Calculated properties

(311) fluorite-type lanthanum dihydride surface (No. 225), 10.1 Å thick film by WC => WF 2.2 eV
Sc2Ge2S5 (No. 164) by PET-OMat-S (machine-learned potential) (remark: doubtful: it includes the strain energy of another functional's geometry) => ΔEf -1.1 eV per atom
Nb4VSe8 (No. 194), P-on-Se substitution (P(Se)) (3-fold site), 1 out of 16 by r²SCAN => a-axis lattice constant 6.983 Å, cell length c 12.77 Å, average nearest-neighbor distance at the 3-coordinate dopant site 2.430 Å, ΔV_atom/V_atom -0.119 %
ordered MoSe0.5Te1.5 (No. 6), Bi-on-Te substitution (Bi(Te)) (site 3 of 6), 8.33% Bi substitution by r2SCAN+D3(BJ) => a-axis lattice constant 6.255 Å, lattice parameter b 3.418 Å, cell length c 13.62 Å, average nearest-neighbor distance at the 3-coordinate dopant site 2.842 Å, ΔV_atom/V_atom -0.560 %